We ran r2SCAN+D4 on ordered GaSe0.75S0.25 in P3m1 and found that its enthalpy of formation is -0.71 eV per atom.